{"formula": "HfSi4C5", "sg": "I-4m2", "xc": "DFT-PBEsol", "atomic volume [Å³ per atom]": 11.3}
{"formula": "In2SeS", "case": "2D form, +1.5% in-plane biaxial strain", "xc": "DFT-PBE", "effective mass of electrons [m_0]": 0.20}